Formula  Case  Method  Remark  ¹¹⁵In quadrupole coupling C_Q (eQV_zz/h) [MHz]  Asymmetry η_Q of the quadrupole coupling tensor
amorphous InGaZnO_x (In/Ga/Zn molar ratio 2/3/1)  In atom (bonded to 5 O; 2.52 Å from the defect) at interstitial H (charge +1; as a hydroxyl; nearest metals In at 2.5 Å, In at 2.6 Å, In at 2.8 Å, In at 2.9 Å and Ga at 3.1 Å)  DFT (r2SCAN)  such values missed their lab check, which had only other elements; a learned potential made the glass  251  0.70